Computed values

With DFT-PBEsol, we obtain for monoclinic FeCo₄(100) surface (space group C2/m, No. 12) (film thickness 3.6 Å) a surface energy per unit area of 2.89 J/m^2.
Calculations on hexagonal LaCu₂(11-20) surface (space group P6/mmm, No. 191) (film thickness 4.3 Å) with DFT-PBEsol yield a surface energy per unit area of 1.33 J/m^2.